Computed values

PBEsol on r2SCAN geometries gives iridium interstitial in amorphous Ta₄N₅ (geometry-optimized from the largest cavities, site average) (remark: not checked against measurements; a learned potential made the glass; the glass settled further at some sites) a solution energy with respect to elemental bulk Ir of 0.75 eV.
r2SCAN+rVV10 gives an unsupported (111) thin film of fluorite-structured CeO₂ (Fm-3m) with 8 cation layers (adsorbate-free) (remark: not checked against measurements; the k-mesh can miss a band edge) a depth of the bulk conduction band minimum below the mean vacuum level of the two faces of 4.51 eV.